Computed values

rSCAN predicts that Hf₂CaBaO₆ (No. 225) (remark: doubtful: it includes the strain energy of another functional's geometry) has a formation energy per atom of -3.67 eV per atom.
PET-OMat-S (machine-learned potential) predicts that WTa₂Ge₃ (No. 63) has a formation energy per atom of 0.32 eV per atom.
PBE+U predicts that CrTl₂RbO₃ (No. 62) has a formation energy per atom of -1.31 eV per atom.
PBE predicts that GaCuTe₂ (No. 123) has a formation energy per atom of -0.03 eV per atom. As measured, GaCuTe2 (I-42d) has a formation enthalpy of -168.2 kJ/mol.
PBE predicts that ZrHfMg₂O₆ (No. 123) has a formation energy per atom of -2.58 eV per atom.
MACE-MPA-0 (machine-learned potential) gives Zn3SiO5 (P4/nmm) a formation energy per atom of -1.94 eV per atom.
PET-OMAD-S (machine-learned potential) gives InSc₄GaN₆ (No. 12) a formation energy per atom of -1.35 eV per atom.
PBE predicts that antiperovskite Cr3GaN (Pm-3m) has a formation energy per atom of -0.24 eV per atom.
PBE predicts that GaAlP2 (P3m1) (P3m1 order with 25% unlike pairs) has a formation energy per atom of -0.52 eV per atom.
LDA gives HfMoN2 (P4/nmm) (remark: doubtful: it includes the strain energy of another functional's geometry) a formation energy per atom of -1.58 eV per atom.
PBEsol gives Ir₂Fe₃Cr₃ (No. 187) (remark: doubtful: it includes the strain energy of another functional's geometry) a formation energy per atom of -0.09 eV per atom.
r2SCAN predicts that VMoS₄ (No. 187) (remark: doubtful: it includes the strain energy of another functional's geometry) has a formation energy per atom of -0.99 eV per atom.
PET-OMAD-S (machine-learned potential) predicts that ReSnS₂Se₂ (No. 156) (remark: doubtful: it includes the strain energy of another functional's geometry) has a formation energy per atom of -0.11 eV per atom.
PBEsol predicts that Sn3Si3N8 (R3) has a formation energy per atom of -0.35 eV per atom.
SevenNet-l3i5 (machine-learned potential) predicts that B20 NiSi (P213) has a formation energy per atom of -0.44 eV per atom. In experiments on NiSi (Pnma), the formation enthalpy is -85.772 kJ/mol.
PW91 gives PdCoBaAs₂ (No. 119) (remark: not the ground state; doubtful: it includes the strain energy of another functional's geometry) a formation energy per atom of -0.60 eV per atom.
r2SCAN predicts that GeSb₂Se₄ (No. 160) (remark: doubtful: it includes the strain energy of another functional's geometry) has a formation energy per atom of -0.22 eV per atom.
PET-MAD-S 1.6 (machine-learned potential) gives Al₅Ga₂InN₈ (No. 111) a formation energy per atom of -1.18 eV per atom.
RPBE predicts that GaN has a formation energy per atom of -0.51 eV per atom. Measurements on it find a formation enthalpy of -37.7 kcal/mol (N2 equilibrium pressure).
PET-MAD-S 1.6+D3(BJ) (machine-learned potential) predicts that a 2D form of ordered Bi₂Se₀.₅S₂.₅ has a formation energy per atom of -0.39 eV per atom.
MACE-MPA-0 (machine-learned potential) predicts that HfSi₂ (No. 139) has a formation energy per atom of -0.32 eV per atom.
MACE-MPA-0 (machine-learned potential) predicts that a 2D form of ZrSeTe has a formation energy per atom of -1.02 eV per atom.
PBEsol predicts that Ti₂LaKO₆ (No. 25) has a formation energy per atom of -3.19 eV per atom.
MACE-MPA-0 (machine-learned potential) gives Al₃NiCoRu (No. 99) a formation energy per atom of -0.65 eV per atom.
PBE predicts that PdS2 (P63/mmc) (remark: doubtful: it includes the strain energy of another functional's geometry) has a formation energy per atom of 0.10 eV per atom. As measured, PdS2 (Pbca) has a formation enthalpy of -81.2 kJ/mol (298 K).
r2SCAN predicts that YIn₂ScN₄ (No. 12) has a formation energy per atom of -0.98 eV per atom.
MACE-MPA-0 (machine-learned potential) gives RuTiCa₂O₆ (No. 25) a formation energy per atom of -2.54 eV per atom.
PBEsol predicts that BaSrTa2O6 (P4/mmm) has a formation energy per atom of -2.99 eV per atom.
LDA gives Pb₂Si₂CGe₃ (No. 35) a formation energy per atom of 0.44 eV per atom.
RPBE predicts that FePtNi2 (Pmm2) has a formation energy per atom of -0.15 eV per atom.
PET-MAD-S 1.6 (machine-learned potential) gives AgRu₂Ti (No. 123) a formation energy per atom of -0.05 eV per atom.
PBE predicts that Mg2Dy3Mn13 (C2/m) has a formation energy per atom of 0.11 eV per atom.